DFT results

- CuCo (C2/m), +0.8% uniaxial strain along [100]: PET-OMat-S (machine-learned potential) strain energy E_s 0.363 meV per atom, σ (uniaxial, tension positive) 1.264 GPa
- monoclinic magnesium tungstate, +1.6% biaxial strain in the (100) plane, other dimensions held: PBEsol strain energy E_s 5.285 meV per atom, average in-plane stress (tensile positive) 5.147 GPa